Calculated properties

| formula | system | method | distance from the W solute to the nearest Al atom [angstrom] | distance from the W solute to the nearest Sc atom [angstrom] | Bader charge of the tungsten solute [e] | Voronoi polyhedral volume of the W solute atom [Å³] |
|---|---|---|---|---|---|---|
| W_Sc substitutional defect in the Σ11(113)[1-10] STGB of AuCu3-type Al3Sc | most favorable segregation site, 1 solute per 1.11 nm² | r2SCAN meta-GGA | 2.67 | 2.94 | -2.85 | 16.7 |